- 3C-silicon carbide, Hf_Si defect, charge state q = 0: r²SCAN + T-matrix (remark: not checked against measurements) lowest resonance frequency of phonon scattering from scattering phase shifts, sharp and broad resonances alike 3.6 THz
- MgO (magnesium oxide), Ti_Mg defect, charge state +2: HSE06 (partly with r²SCAN force constants) + T-matrix (remark: not checked against measurements; the defect's scattering is probably a little low; a charged defect's resonance can depend on the cell's size) lowest resonance frequency of phonon scattering from scattering phase shifts, sharp and broad resonances alike 11 THz
- α-Ga2O3 (space group R-3c), C on Ga's site, charge +1, C relaxed off the site: HSE06 (partly with r²SCAN force constants) + T-matrix (remark: not checked against measurements; the defect's scattering is probably a little low; a charged defect's resonance can depend on the cell's size) lowest resonance frequency of phonon scattering from scattering phase shifts, sharp and broad resonances alike 4.1 THz
- Si (silicon), Se_Si defect, charge state +1, 1 unpaired electron: r²SCAN + T-matrix (remark: not checked against measurements; leaves out scattering by the defect's spin or reorientation) lowest resonance frequency of phonon scattering from scattering phase shifts, sharp and broad resonances alike 3.2 THz